DFT results

Task: estimate the r2SCAN+D4 result for BOF (boron fluoride oxide) [No. 26].
Answer: crystallographic density D_x 2.42 g/cm³

Q: What does GGA-PBE give for CaN2 (calcium pernitride) [No. 139]?
A: The crystallographic density D_x is 2.90 g/cm³, the energy relative to the most stable decomposition products is 11 meV atom⁻¹, the E_coh is 4.64 eV/atom and the density of states at the Fermi level is 0.44 per eV per atom.